First-principles data

r2SCAN+rVV10 predicts that a neutral Sb atom on Si's site in (001)-oriented silicon with a chemisorbed hydrogen adlayer (2×1 reconstruction) (cell area 2.36 nm²) (remark: a state is metallic, and so sensitive to the k-mesh) has a Hirshfeld charge of the Sb atom (in the top atomic layer) of 0.22 e, a Hirshfeld charge of the Sb atom (in the third atomic layer (between the dimer rows)) of 0.14 e, a Hirshfeld charge of the Sb atom (in the third atomic layer (under a dimer row)) of 0.14 e, a Hirshfeld charge of the Sb atom (in the fourth atomic layer (between the dimer rows)) of 0.14 e, a Hirshfeld charge of the Sb atom (in the fourth atomic layer (under a dimer row)) of 0.14 e and a Hirshfeld charge of the Sb atom (in the sixth atomic layer) of 0.14 e.